| crystal | symmetry | system | theory | remark | shortest Ti–F separation, defect charge +4 [Å] |
|---|---|---|---|---|---|
| α-aluminum trifluoride | R-3c, No. 167 | interstitial titanium atom | DD-RSH-CAM | the guest may have taken a host atom's site | 1.76 |